Simulation summary

Formula, Symmetry, Case, Functional, Remark, Result
LiNiP, -, "film with its surfaces parallel to the (100) planes, about 8 Å thick (on the ordered crystal's own axes), with Cd for the outermost Li", DFT-PBE, -, average nearest-neighbor distance 2.352 Å; separation of the outermost nuclei along the surface normal 6.238 Å; d_NN between a substituted site and the rest of the film 2.654 Å
GaAl4As3Sb2, R3m, -, DFT-PBEsol, -, bulk elastic modulus 62 GPa
monoclinic Al3AsSb2, "Cm, No. 8", "neutral arsenic-on-antimony antisite, 30-atom cell", DFT-r2SCAN, -, average outward breathing displacement of the defect's nearest neighbours -0.149 Å; maximum atomic displacement in the host lattice 0.155 Å
monoclinic In2SiGeO7, "Cm, No. 8", -, GW (G₀W₀@PBEsol), -, calculated band-gap energy 4.65 eV
Ni2GeSi, Pmm2, -, DFT-PBEsol, -, average volume per atom 12.1 Å^3/atom
Sc2InAlN4, Cm, "Hf substituting for Sc (site 1 of 2), 25% Hf", DFT-r2SCAN, -, lattice parameter a 10.45 Å; length of lattice vector b 3.138 Å; unit-cell edge length c 5.468 Å; avg. dopant–NN distance (6 neighbors) 2.232 Å; change in cell volume per atom 0.366 %
Mo2GaC MAX phase, "P6_3/mmc, No. 194", under -0.75% of biaxial strain in the (0001) plane (on the ordered crystal's own axes), DFT-PBEsol, -, N(E) within ~0.4 eV of E_F 0.575 states/eV per atom
ferroselite (FeSe2), -, "(010) face, 8.7 Å film", r2SCAN+rVV10, doubtful, valence band maximum below the vacuum level 5.13 eV